DFT results

With MACE-MPA-0 (machine-learned potential), we obtain for tetragonal In₅PBi₂Sb₂ (space group I-4m2, No. 119) a mean atomic volume of 35.1 Å³ per atom.
Calculations on orthorhombic UFeS₃ (space group Cmcm, No. 63) with HSE06 (remark: doubtful: it relaxed to a cell whose proportions differ from the given one's by over 8%) yield a mean atomic volume of 19.5 Å³ per atom.